Computed values

Within r²SCAN, alpha-quartz SiO2 (P3121) is found to have a me* of 0.49 m_e. In experiments on SiO2 (amorphous), the electron mass is 0.5 m_e (film, tunnelling effective mass, thermally grown thin oxide, Fowler-Nordheim tunnelling).
Ge₃N₈Si₃ (Imm2) (biaxially strained by +1.5% in the (100) plane) was studied in GGA-PBE, where its me* equals 0.39 m_e.
Within GGA-PBEsol, BaLi₂MgO₈P₂ (P3̄m1) is found to have a me* of 0.54 m_e.
Within rev-vdW-DF2, alpha-molybdenum(VI) oxide is found to have a me* of 0.94 m_e.
Al₂As₂GaP (Cm) was studied in PBE+D3 (remark: doubtful), where its me* equals 0.35 m_e.
Within r2SCAN+D3(BJ)-ATM, Al₃La₂O₉Y (P3̄m1) is found to have a me* of 0.53 m_e.
orthorhombic germanium monoselenide was studied in r²SCAN, where its me* equals 0.28 m_e.
Within r²SCAN, CdSSeZn (Pm) (+1% strain applied along the [010] axis) is found to have a me* of 0.14 m_e.
Within GLLB-SC, S₃TeZn₄ (Cm) is found to have a me* of 0.19 m_e.
Within GGA-PBE, AlN₅Sc₄ (R3̄m) (biaxially strained by -1% in the (0001) plane) (remark: doubtful: the gap is so narrow that the bands may be inverted) is found to have a me* of 0.26 m_e.
Within PBE+D3, cubic CsPbBr3 (Pm-3m) is found to have a me* of 0.21 m_e.
Within GGA-PBEsol, Li₄O₅Te (P1̄) (biaxially strained by -3% in the (010) plane) is found to have a me* of 0.68 m_e.